First-principles data

aqueous conversion of [Hf(HO2)2(O2)(OH)2]²⁻ (distorted pentagonal bipyramidal, singlet, ligand bound by 4 O and 1 OH, protonated at O and coordinated O) to [Hf(HO2)(O2)2(OH)]²⁻ (pentagonal bipyramidal, singlet, ligand bound by 5 O and 1 OH, protonated at coordinated O), balanced by liquid water; ligand, in any protonation state: peroxide
functional: PBE0-D3(BJ)/SMD//B3LYP-D4 with no outer waters
remark: not checked against measurements
standard Gibbs energy change at 25 °C: -3.9 kJ/mol